TaPtSn (F-43m)
functional: DFT (r2SCAN)
volume: 20.4 Å³ per atom

L12 Ni3Al, non-spin-polarized
functional: DFT-PBE
volume: 11.3 Å³ per atom

V5Si2 (I4/mcm), no spin
functional: DFT (r2SCAN)
volume: 13.6 Å³ per atom

A15 Mo3Ge
functional: DFT (r2SCAN)
volume: 15.0 Å³ per atom